Simulation summary

optB88-vdW//rev-vdW-DF2 gives BHCl(ads) → BCl(ads) + H(ads) on the Co(0001) surface (remark: not checked against measurements) a reaction energy with each species adsorbed separately of -0.24 eV. rev-vdW-DF2//r2SCAN+rVV10 predicts that the reaction Ru(tmm)(CO)3 → Ru(tmm)(CO)2* + CO (Ru(tmm)(CO)3 = tricarbonyl(trimethylenemethane)ruthenium) at a full inhibitor layer of butylphosphonic acid (bound by BuPO3H2 + OH* → PC4H10O3* + H2O; 0.7 per nm²) on methylated amorphous SiO₂ with 2.8 Si-CH₃/nm² and 1.4 OH/nm² (model of SiOCH) (simulation cell cross-section 1.45 nm²) (remark: not checked against measurements; one patch of a glass that a learned potential made; the slab may have a lower form) has a transition-state energy relative to the separated reactants of 1.39 eV, an energy barrier with respect to the adsorbed state of 1.91 eV, a shift of the transition-state energy by the inhibitor, inhibited less uninhibited surface, each at its best site of 0.18 eV, an energy of the adsorbed products relative to the separated reactants of 1.32 eV and a ΔE_rxn (separated reactants → separated products) of 1.47 eV. RPBE//rev-vdW-DF2 gives the reaction Ni(EtCp)2* + H* → Ni(EtCp)* + EtCpH* on Ni/Si-terminated NiSi(111) (EtCpH: 1-ethylcyclopentadiene) (remark: the path may rise further; only an estimate, as no saddle converged) an activation energy relative to the separately adsorbed reactants of 1.89 eV. PBEsol predicts that the band of the O-H stretch of weakly hydrogen-bonded OH bonded to Hf (one mode per cell) at the reacting site before the step (O)2HfCl2* + H2O → (O)2HfCl(OH)* + HCl (earlier: HfCl4 binds at O-H and loses Cl as HCl, then the grafted group loses Cl as HCl to another O-H) on hydroxylated m-HfO₂(1̄11) surface (OH coverage: 2.3 nm⁻² terminal, 2.3 nm⁻² bridging) (supercell cross-section 1.3 nm²) has a d_avg of the bonds involved in the stretching mode of 0.978 Å. RPBE on r2SCAN+rVV10 geometries predicts that the Pt(111)/w-Al₀.₆₇Sc₀.₃₃N(0001)/Pt(111) capacitor in short circuit (8 cation planes thick, ordered alloy with zigzag chains of the rarer cation, fcc Pt strained to fit the film, abrupt single-domain model, with Si in place of all the outermost cations at its top interface, polarized away from the top interface) (remark: the same calculation in HSE06 missed its lab check) has an electron injection barrier at the electrode from which the polarization points away of 1.55 eV, a φBn at the interface where P points from the film into the electrode of 1.89 eV, a Φp (P pointing away from the interface) of 1.29 eV and a hole barrier height for polarization directed toward the interface of 0.96 eV. r2SCAN on r2SCAN+rVV10 geometries predicts that a surface N atom (bonded to H and Si, and to Zr of the adsorbate; accepting an H bond from N; 0.1 Å above the adsorbate-free surface's top heavy atom) beside the adsorbed product of the step N-H* + Zr(NMe2)4 → N-Zr(NMe2)3* + HNMe2 on β-Si3N4(0001) with 6.0 NH2 and 6.0 NH per nm² (coverage 0.67 per nm²) (remark: the product may have lower forms) has a N Bader charge (ground state) of -1.80 e and a Q_Bader of N (final state, incl. core-hole charge) of -1.48 e. HSE06 predicts that niobium substituting for silicon (Nb_Si) in 4H-SiC (P6₃mc) (at a cubic (k) Si lattice site, total spin moment 0 μB in the +1 charge state and 1 μB in the 0 charge state) (remark: such barriers missed their lab check, and real ones can be far lower) has a ΔEb for e⁻ capture (Marcus), initial charge state +1 of 0.33 eV, a classical activation energy for hole capture at charge 0, from the CC diagram of 2.08 eV and a nonradiative hole capture barrier in the Marcus approximation, charge state 0 before capture of 2.11 eV. PBEsol gives a single silver atom on the (0001) face of titanium (remark: the same calculation in r2SCAN+rVV10 missed its lab check on barriers; the program warned about an electronic state) a lowest hopping diffusion barrier of 0.044 eV.